Calculated properties

Q: What does rev-vdW-DF2 give for Al(MeCp)I2 adsorbed on Al-terminated D023-ZrAl3(110) (remark: some starts fell apart, so it may be short-lived)?
A: The shortest bond from adsorbate Al to surface Zr is 2.81 Å, the shortest bond from adsorbate Al to surface Al is 2.95 Å, the shortest bond from adsorbate I to surface Al is 2.79 Å, the longest C-C bond length within the adsorbate is 1.49 Å, the Al-C bond length within the adsorbate is 2.16 Å and the longest Al-I bond length within the adsorbate is 2.86 Å.